First-principles data

| formula | symmetry | method | reflectance trough wavelength [nm] | reflectivity at the dip [%] |
|---|---|---|---|---|
| cubic HfNbMo2 | Fm-3m, No. 225 | r2SCAN | 480 | 48 |
| tetragonal LaCuAlGe2 | I-4m2, No. 119 | r2SCAN | 420 | 50 |
| tetragonal Ba3Ir2O7 | I4/mmm, No. 139 | r2SCAN | 400 | 13 |
| hexagonal LiNi6Si6 | P6/mmm, No. 191 | r2SCAN | 470 | 39 |
| orthorhombic La4As3O4 | Amm2, No. 38 | r2SCAN | 520 | 22 |
| YHf4Ru5 | P4/mmm | r2SCAN | 440 | 43 |
| orthorhombic Sc7As2Te2 | Imm2, No. 44 | r2SCAN | 420 | 32 |
| hexagonal YCu2Sn | P6_3/mmc, No. 194 | r2SCAN | 740 | 38 |